Computed values

- gas-phase DEA reaction SiF2ClI + e⁻ → SiF2I⁻ + Cl: CCSD(T)//ωB97X-D3(BJ) (remark: not checked against measurements) thermochemical threshold energy at 0 K 1.91 eV
- gas-phase DI process e⁻ + BCl(OH) → 2e⁻ + BCl⁺ + OH: CCSD(T)//ωB97X-D3(BJ) (remark: not checked against measurements) thermochemical threshold energy at 0 K 14.47 eV
- the gas-phase dissociative electron attachment e⁻ + Ta(NEt2)3 → Ta(NEt2)2 + NEt2⁻: ωB97M-V//ωB97X-D3(BJ) (remark: not checked against measurements) thermochemical threshold energy at 0 K 2.96 eV
- gas-phase dissociative ionization e⁻ + SbMe2(iPr) → SbMe2 + iPr⁺ + 2 e⁻: CCSD(T)//ωB97X-D3(BJ) (remark: not checked against measurements) thermochemical threshold energy at 0 K 9.69 eV
- the gas-phase ion-pair formation e⁻ + SnCl3(OH) → SnCl2(OH)⁺ + Cl⁻ + e⁻: PBE0-D3(BJ)//ωB97X-D3(BJ) (remark: not checked against measurements) thermochemical threshold energy at 0 K 8.51 eV
- the gas-phase ion-pair formation e⁻ + ZrOF → ZrF⁺ + O⁻ + e⁻: ωB97M-V//ωB97X-D3(BJ) (remark: not checked against measurements) thermochemical threshold energy at 0 K 12.82 eV
- Ag(PH3) + Cl⁻ channel of DEA to gaseous AgCl(PH3): B2GP-PLYP-D3(BJ)//ωB97X-D3(BJ) (remark: not checked against measurements) thermochemical threshold energy at 0 K 0.79 eV
- gas-phase ion-pair formation e⁻ + Ti(OMe)3(SMe) → Ti(OMe)2(SMe)⁺ + OCH3⁻ + e⁻: PBE0-D3(BJ)//ωB97X-D3(BJ) (remark: not checked against measurements) thermochemical threshold energy at 0 K 9.25 eV